First-principles data

We ran r2SCAN on AgZn₂AlSeS₃ in Cm and found that its average distance from Se to its 4 nearest neighbors is 2.481 Å and its average distance from S to its 4 nearest neighbors is 2.374 Å.
We ran mBEEF on Rh₃Pd₂PtO₆ in C2/m (remark: doubtful: it includes the strain energy of another functional's geometry) and found that its formation energy per atom is -0.8 eV atom⁻¹.
We ran MACE-MPA-0 (machine-learned potential) on Zn₈PdPt in P4/m and found that its bulk modulus is 100 GPa.
When ScLiSSe in R3m is calculated with PET-MAD-S 1.6 (machine-learned potential), the volume per atom is 21 Å³ per atom.
We ran SCAN+rVV10 on CdZnSi2Sb4 in I-4 (remark: doubtful) and found that its electron band mass is 0.04 m_e.
When ZnPt₂In in Pmm2 ((010) in-plane biaxial strain of +1%) is calculated with HSE12, the lowest optical phonon frequency at Γ (imaginary shown as negative) is 44.90 cm^-1.
We ran vdW-DF3-opt2 on CaMg₅P₄ in P3̄m1 ((0001) in-plane biaxial strain of +2.4%) and found that its calculated band gap is 1.0 eV.
When Na₂TlNbO₄ in I4̄2m is calculated with PBEsol0, the calculated smallest valence-to-conduction band gap at the same k-point is 5.404 eV.